Calculated properties

According to GGA-PBE, ZnSnCd2O4 [P4mm] has an atomic volume of 16 A^3/atom.
At the PET-OMAD-S (machine-learned potential) level, Nb3Ta2P5 [Amm2] shows a compression modulus of 184 GPa.